bulk diffusion of Pt in fcc Rh by RPBE (remark: the same calculation in r2SCAN missed its lab check) -> migration barrier of the pair of substitutional Pt and a vacancy on Rh sites 1.77 eV